Computed values

At the HSE06 at r2SCAN's lattice level, a complex of a S dopant on a C site and N at an interstitial site in 4H-SiC (polytype 4H, total charge Q = -1, local symmetry Cs) shows a mean distance from N to 4 Si neighbours (for the defect's N) of 1.774 Å.
At the PBEsol level, Ru on Mo's site at the ⟨100⟩ edge dislocation in Mo (space group Im-3m, #229) (b = ⟨100⟩, line direction ⟨011⟩, slip plane (011), defect spacing of 8.9 Å along the line) (remark: the same calculation in r2SCAN missed its lab check in other metals) shows a binding energy to the dislocation (positive if they attract) of 1.19 eV.
According to rev-vdW-DF2, an ordered monolayer of the carboxylic acid C13H23F3O2 (R-COOH → RCOO* + ½ H2, R = 12,12,12-trifluorododecyl) on (111) face of bare gold (surface density 4.58 molecules per nm², 1 in each cell) (remark: not checked against measurements; without the herringbone reconstruction) has a reaction energy per molecule (from the uncoated surface and the gas, negative if favourable) of -0.72 eV, a reaction energy per area (from the uncoated surface and the gas, negative if favourable) of -3.3 eV/nm² and a work function of the uncoated surface of 5.44 eV.
At the r2SCAN level, a Ru dopant on a Ti site in rutile TiO2 (μ_tot(q = -1) = 1 μB, μ_tot(q = -2) = 0 μB) (remark: depends on the cell's size; such values missed their lab check) shows a relaxation energy (charge -1, from the geometry of charge -2) of 0.41 eV, a Huang Rhys factor (charge -1, from the geometry of charge -2) of 9.2, an effective phonon energy (charge -1, along the -1/-2 configuration coordinate) of 24 meV, a relaxation energy (charge -2, from the geometry of charge -1) of 0.41 eV, a Huang Rhys factor (charge -2, from the geometry of charge -1) of 9.2 and an effective phonon energy (charge -2, along the -1/-2 configuration coordinate) of 24 meV.